{"formula": "Pd2Ga3", "sg": "P-3m1, #164", "xc": "r²SCAN", "electron phonon coupling lambda": 0.44, "three lowest branches share of lambda [%]": 45, "superconducting temperature [K]": 0.43, "superconducting temperature anisotropic [K]": 0.39, "superconducting temperature by McMillan's formula [K]": 0.49, "superconducting temperature by Allen and Dynes formula [K]": 0.50}
{"formula": "Y5Ge4", "sg": "Cmce, #64", "xc": "r²SCAN", "electron phonon coupling lambda": 0.52, "three lowest branches share of lambda [%]": 22, "superconducting temperature [K]": 1.0, "superconducting temperature anisotropic [K]": 1.3, "superconducting temperature by McMillan's formula [K]": 1.2, "superconducting temperature by Allen and Dynes formula [K]": 1.2}
{"formula": "Sc3Mg3PdPt2", "sg": "P-62m, #189", "xc": "PBEsol with spin–orbit coupling", "electron phonon coupling lambda": 0.76, "three lowest branches share of lambda [%]": 41, "superconducting temperature [K]": 2.6, "superconducting temperature anisotropic [K]": 2.8, "superconducting temperature by McMillan's formula [K]": 3.1, "superconducting temperature by Allen and Dynes formula [K]": 3.2}
{"formula": "Sc3ZrN4", "sg": "Cmmm", "xc": "r²SCAN", "electron phonon coupling lambda": 0.28, "three lowest branches share of lambda [%]": 11, "superconducting temperature [K]": 0.00, "superconducting temperature anisotropic [K]": 0.22, "Sommerfeld coefficient with phonon enhancement [mJ/(K² mol of formula units)]": 3.7, "states of both spins at Fermi level [per eV per atom]": 0.15}